First-principles data

compound; system; functional; remark; out-of-plane strain in the film's middle (relative to the bulk at the same in-plane lattice) [%]
a shorted capacitor of tetragonal (P4mm) PbZr0.5Ti0.5O3 (001) between V(001) electrodes; 16 cation planes thick, ending in (Zr,Ti)O2 below and PbO above, ordered alloy, bcc V strained to fit the film, single domain, polarized away from the top interface; r2SCAN+rVV10; "not checked against measurements; the electrode is strained by up to 5.3%; an interface reacted"; -1.0